Formula; Symmetry; Case; Functional; Remark; γ_surf [J/m^2]; lab value
(001)-oriented β-CsCl surface; -; 10.3 Å slab; PBE+D3(BJ); doubtful: it includes the strain energy of another functional's geometry; 0.18; -
(101)-oriented Th2Cu surface; I4/mcm; 8.9 Å slab; DFT-PBEsol; -; 1.44; -
(010)-oriented orthorhombic FeB4 surface; -; 10.5 Å slab; DFT (LDA); doubtful: it includes the strain energy of another functional's geometry; 4.09; -
(10-10)-oriented ScAuGe surface; P63mc; 7.5 Å slab; DFT-r2SCAN; doubtful: it includes the strain energy of another functional's geometry; 1.54; -
(100)-oriented ordered Hf0.5Zr0.5O2 surface; Pmmn; 5.4 Å slab; MACE-MPA-0 (machine-learned potential); -; 1.55; -
(11-20)-oriented δ1-MoN surface; -; 10.0 Å slab; DFT-PBEsol; -; 2.24; -
(11-20)-oriented AuCu3 surface; R-3m; 4.0 Å slab; DFT-PBE; doubtful: it includes the strain energy of another functional's geometry; 1.53; -
(110)-oriented zinc blende InN surface; -; 10.6 Å slab; PET-OMAD-S+D3(BJ) (machine-learned potential); -; 1.82; -
(010)-oriented ordered W0.5Mo0.5 surface; Cmmm; 18.0 Å slab; DFT-r2SCAN; doubtful: it includes the strain energy of another functional's geometry; 3.20; -
(11-20)-oriented Sn4GeSeTe4 surface; R3m; 8.8 Å slab; DFT-PBE; -; 0.19; -
TiO2; P3221; (10-11) surface, 3.9 Å film; PET-OMAD-S+D3(BJ) (machine-learned potential); -; 0.64; TiO2 (rutile, P42/mnm): mean surface energy = 2.2 J/m² (surface enthalpy)
(100)-oriented ordered NiGe0.5Si0.5 surface; Pmn21; 6.7 Å slab; MACE-MPA-0 (machine-learned potential); -; 1.59; -